{"formula": "clean Cu(111)", "case": "HfCl4 adsorbed on a full inhibitor layer of isopropanol (bound by iPrOH → C3H7O* + ½ H2; 3.4 per nm²), 1.48 nm² supercell", "xc": "r2SCAN+rVV10", "remark": "the adsorbed precursor has a lower state, perhaps behind a barrier", "shortest distance from the molecule's Cl to the surface's Cu [Å]": 3.29, "height of the precursor's Hf above the undisturbed layer's top heavy atom [Å]": 2.1, "net Bader charge of the adsorbed molecule [e]": -0.03}